First-principles data

According to DFT-PBEsol, the (110) surface of HfFe2Ge (space group Fm-3m) (16.7 Å film) (remark: doubtful) has a largest spin moment on one atom of 0.605 μB.
At the DFT-PBEsol level, Co substituting for Pd in B2 PdCu (space group Pm-3m) (1 in 16) shows a lattice constant a of 2.955 Å, a mean distance from the doped site to its 8 nearest neighbours of 2.517 Å and a change in volume per atom of -0.721 %.